Simulation summary

Calculations on BaCaMgBi2 in Cmc21 (at 300 K) with r2SCAN+rVV10 yield a lattice thermal conductivity along the a axis within a single 100 nm grain of 1.8 W/(m·K), a κ<sub>L</sub> along b in a single 100 nm grain of 1.2 W/(m·K) and a lattice thermal conductivity along the c axis within a single 100 nm grain of 1.1 W/(m·K).
Calculations on Gd<sub>5</sub>V<sub>2</sub>O<sub>12</sub> in C2, No. 5 (at T = 600 K) with r2SCAN+U yield a lattice thermal conductivity along the a axis within a single 100 nm grain of 2.8 W/(m·K), a κ<sub>L</sub> along b in a single 100 nm grain of 2.9 W/(m·K) and a lattice thermal conductivity along the c axis within a single 100 nm grain of 2.2 W/(m·K).
With r2SCAN, we obtain for SrSnIrO<sub>6</sub> in P-31c, No. 163 (at T = 600 K) a lattice thermal conductivity along the a axis within a single 100 nm grain of 2.6 W/(m·K), a κ<sub>L</sub> along b in a single 100 nm grain of 2.6 W/(m·K) and a lattice thermal conductivity along the c axis within a single 100 nm grain of 1.4 W/(m·K).
With r2SCAN, we obtain for zircon-type LuAsO<sub>4</sub> (at T = 300 K) a lattice thermal conductivity along the a axis within a single 100 nm grain of 6.0 W/(m·K), a κ<sub>L</sub> along b in a single 100 nm grain of 6.0 W/(m·K) and a lattice thermal conductivity along the c axis within a single 100 nm grain of 7.3 W/(m·K).